First-principles data

When the reaction O-H* + MoOCl4 → O-MoOCl3* + HCl at a full inhibitor layer of acetic acid (bound by AcOH + OH* → C2H3O2* + H2O; 3.4 per nm²), less one molecule per cell, on a-SiO2 (4.1 OH/nm²) (1.45 nm² of surface per supercell) is calculated with r²SCAN+rVV10 (remark: one patch of a glass that a learned potential made; the slab has a lower form), the H–Cl distance between the reacting atoms in the transition state is 1.49 Å, the Mo–O distance between the reacting atoms in the transition state is 2.05 Å, the O–H distance between the reacting atoms in the transition state is 1.30 Å and the Mo–Cl distance between the reacting atoms in the transition state is 2.74 Å.